DFT results

tetragonal Co$_2$Ni (space group #139), (110)-oriented surface, 6.9 Å thick film
functional: r2SCAN meta-GGA
magnetic moment per atom: 1.49 Bohr magnetons per atom

L12 PtNi$_3$ (space group #221), (311)-oriented surface, 6.5 Å thick film
functional: DFT (PBEsol)
remark: doubtful
magnetic moment per atom: 0.64 Bohr magnetons per atom